Simulation summary

Formula; Symmetry; Functional; Total magnetic moment per atom [μB/atom]
Ni2B3S3; R-3; PBE; 0.00
NaUO3; Im-3; r2SCAN; 0.00